{"compound": "H-passivated Si(001)-2×1", "system": "neutral N atom on Si's site, 2.36 nm² cell", "method": "HSE06-D3(BJ)//r²SCAN+rVV10", "remark": "r2SCAN+rVV10 missed its lab check", "segregation energy from the ninth atomic layer to the top atomic layer, with that site's H gone to the gas as ½ H2 (negative if favourable) [eV]": -1.39}